r²SCAN+U predicts that CeBa2SbO6 in C2/m, monoclinic has a vibrational free energy at 50 K of 51 meV per atom, a vibrational free energy at 100 K of 48 meV per atom, a vibrational free energy at 200 K of 34 meV per atom, a vibrational free energy at 298 K of 10 meV per atom, a vibrational free energy at 600 K of -100 meV per atom and a vibrational free energy at 1000 K of -303 meV per atom. r²SCAN+rVV10 predicts that K5Te3 in I4/m has a vibrational free energy at 50 K of 15 meV per atom, a vibrational free energy at 100 K of 7 meV per atom, a vibrational free energy at 200 K of -25 meV per atom, a vibrational free energy at 298 K of -68 meV per atom, a vibrational free energy at 600 K of -247 meV per atom and a vibrational free energy at 1000 K of -544 meV per atom. DFT (r2SCAN) predicts that MgHgO2 in R-3m has a vibrational free energy at 50 K of 59 meV per atom, a vibrational free energy at 100 K of 57 meV per atom, a vibrational free energy at 200 K of 45 meV per atom, a vibrational free energy at 298 K of 25 meV per atom, a vibrational free energy at 600 K of -73 meV per atom and a vibrational free energy at 1000 K of -259 meV per atom. DFT (r2SCAN) predicts that LiSbS2 in C2/c has a vibrational free energy at 50 K of 30 meV per atom, a vibrational free energy at 100 K of 25 meV per atom, a vibrational free energy at 200 K of 4 meV per atom, a vibrational free energy at 298 K of -29 meV per atom, a vibrational free energy at 600 K of -170 meV per atom and a vibrational free energy at 1000 K of -417 meV per atom.